Computed values

Within SevenNet-0 (machine-learned potential), HfTiO4 (hafnium titanate) (P-421m, tetragonal) (-1.2% biaxial strain parallel to (001)) is found to have a cell volume per atom of 11.5 Å³/atom. TiSi3O8 (Cmmm, orthorhombic) was studied in DFT (PBEsol) (remark: without LO-TO splitting), where its ω_max(Γ) equals 896 cm-1. Within HSE06@PBE, AlGaInP3 (Cm, monoclinic) is found to have a calculated direct band gap of 2.410 eV. Within r²SCAN+D3(BJ), SnPt2Te6 (P-3m1, trigonal) (ε_[1-100] = -2%, uniaxial) is found to have a DOS near EF (about ±0.2 eV) of 0.430 states/eV per atom.